DFT results

AlH2(acac) adsorbed on the Ru(0001) surface, acac: acetylacetonate by detailed balance with unit sticking on r²SCAN+rVV10//rev-vdW-DF2 (remark: the same calculation in rev-vdW-DF2 missed its lab check on binding energies) → lg(k_des/s⁻¹) at T = 200 °C -24.1, lg(k_des/s⁻¹) at T = 300 °C -16.8, lg(k_des/s⁻¹) at T = 400 °C -11.6
iron-doped HfO2, antipolar orthorhombic phase (Pbca), 18.8% of cation sites doped, 4.69% of oxygen sites vacant as compensation, stress-free, one quasi-random Hf26Fe6O61 cell by r2SCAN meta-GGA (remark: not checked against measurements) → energy relative to the polar orthorhombic Pca2_1 phase -6.9 meV per formula unit
gallium-doped Hf0.5Zr0.5O2, antipolar orthorhombic phase (Pbca), 6.25% of cation sites doped, 1.56% of oxygen sites vacant as compensation, clamped to the polar phase's (001) plane at -1% biaxial strain, in its own lowest orientation, one quasi-random Hf15Zr15Ga2O63 cell by r2SCAN meta-GGA (remark: not checked against measurements) → pseudocubic short-axis length 4.988 Å, intermediate-length cell edge in the pseudocubic setting 5.097 Å, longest pseudocubic lattice parameter 5.211 Å
wurtzite Al0.67Sc0.33N with Lu on 8.33% of the cation sites, stress-free, one quasi-random Al28Sc16Lu4N48 cell, uniform polarization reversal through the layered hexagonal structure by r²SCAN+rVV10 (remark: not checked against measurements) → energy barrier for polarization reversal 73.9 meV per formula unit, end-point energy difference of the switching path (final minus initial) at fixed dopant arrangement 3.3 meV per formula unit, spontaneous polarisation along c, taken as half the switched charge 101.8 μC cm⁻²
1L-SnSe in the SnS-type phase, at +4% strain along the armchair axis with the other axis held, relaxed from a polar start by r2SCAN meta-GGA (remark: not checked against measurements) → vacuum-aligned VBM (upper-side vacuum) -4.936 eV, conduction band edge with respect to the vacuum level above the slab -3.279 eV
gas-phase reaction e + GeFI3 → GeI3 + F⁺ + 2e by r²SCAN-D4//ωB97X-D3(BJ) (remark: not checked against measurements) → thermodynamic threshold (T = 0 K) 22.20 eV
tetragonal TiAl3 in I4/mmm, zinc diffusion by exchange with a vacancy, on Al's site, paired with a vacancy of Al by optB86b-vdW on r²SCAN geometries (remark: not checked against measurements; the host rearranges differently round the pair and the lone vacancy) → E_b(solute–vacancy), with E_b > 0 for attraction 0.20 eV
substitutional Mn on the Al sublattice at the (211) twin boundary in θ-CuAl2, most stable site, one solute atom per 0.74 nm² by r2SCAN meta-GGA → distance from the Mn solute to the nearest Cu atom 2.61 Å, distance from the Mn solute to the nearest Al atom 2.61 Å, Bader partial charge of the Mn impurity atom 0.38 e, m_Hirshfeld of the Mn solute 3.68 Bohr magnetons, site volume of the Mn solute from Voronoi tessellation 15.4 Å³
dehydrated amorphous SiO2 with strained, exposed Si sites and 1.4 free OH/nm², surface Si atom (bonded to 3 O, and to O of the adsorbate; 1.2 Å below the adsorbate-free surface's top heavy atom) beside reacted iPrOH (split into C3H7O (on Si) and H (on O)), coverage 0.69 per nm² by HSE06 ΔSCF on r²SCAN+rVV10 geometries (remark: its lab check passed, but had no case like this; one small patch, and a learned potential made the glass; the surface is metastable, as it has a lower form; other products may be lower) → binding energy E_b of the silicon 2p3/2 level with respect to the vacuum level of the surface without adsorbates (calibrated to one measured line) 108.97 eV, Si 2p3/2 binding energy shift relative to the substrate peak 0.12 eV
adsorbate-free Co(0001), O atom (bonded to H and C, and to Co of the surface) of intact adsorbed MeOH, coverage 1.19 per nm² by r²SCAN ΔSCF on r²SCAN+rVV10 geometries → E_B(O 1s) (E_F = 0, calibrated to one experimental line) 533.13 eV
polar Pca2₁ phase of ZrO2 with 3.12 cat.% Lu and 3.12 cat.% Nb, stress-free, one quasi-random Zr30LuNbO64 cell, uniform polarization reversal with the polar and spacer layers swapping roles by r²SCAN+rVV10 (remark: the band's highest image may be no saddle; another path to the same state is lower) → volume per cation site at the transition state 36.87 Å³, calculated VBM–CBM gap (at the transition state) 4.1 eV
the first transition state in the aqueous cleavage of the Si-N bond of Si(NH2)2F-NHSiH3 (a cluster model of silicon nitride) by water, 2 further explicit waters, in pure water, associative path; at this point: Si-O forms by ωB97M-V/SMD//B3LYP-D4 → WBI of the Si–N bond to the leaving group 0.75, IAO partial charge of the central Si 1.83 e, IAO-derived partial atomic charge on the N being displaced -1.20 e, bond order (Wiberg) of the nascent Si–O bond 0.15